With PBEsol, we obtain for the band of the O-H stretch of weakly hydrogen-bonded OH bonded to Si (the higher in wavenumber of 2 such; 3 modes per cell) at the reacting site before the step Al-O-H* + HfCl4 → Al-O-HfCl3* + HCl (earlier: AlMe3 monomer binds at O-H and loses Me as CH4, then H2O replaces the grafted group's Me with OH, releasing CH4 (twice)) on α-cristobalite SiO$_{2}$(101) slab bearing 4.9 single silanols (≡Si-OH) per square nanometer of surface (cell area 1.6 nm²) (remark: not checked against measurements) an infrared band strength per cell for out-of-plane polarisation of 78 km/mol.